LaPd<sub>3</sub>Si in P4mm, no. 99
functional: LDA
N(E) within ~0.2 eV of E<sub>F</sub>: 0.600 states/eV per atom

HfNbSnC in P-3m1, no. 164
functional: r2SCAN
crystal density: 10.06 g cm⁻³
average distance from each atom to its closest neighbor: 2.425 angstrom
a-axis lattice constant: 3.303 angstrom
unit-cell parameter c: 14.05 angstrom
⟨d<sub>NN</sub>⟩ (Sn site, 12-fold coordination): 3.159 angstrom